crystal, symmetry, case, functional, result
GaNiTa, F-43m, biaxially strained by +1% in the (001) plane, PET-OMat-S (machine-learned potential), strain energy 2.879 meV/atom; direction-averaged in-plane stress σ_ip (positive for tension) 2.892 GPa
AlCa3O, Pm-3m, +0.5% [110] uniaxial strain, HSE03, theoretical VBM–CBM gap 0.00 eV
HfZr2, P6/mmm, -0.5% biaxial strain in the (0001) plane, AM05, electronic DOS in a window of about ±0.2 eV centered on the Fermi energy 0.754 states/eV per atom; average v_F 3.891 10⁵ m/s; strain energy 0.926 meV/atom; direction-averaged in-plane stress σ_ip (positive for tension) -1.240 GPa
YScPdCu, Amm2, -, PET-OMat-S (machine-learned potential), compression modulus 80 GPa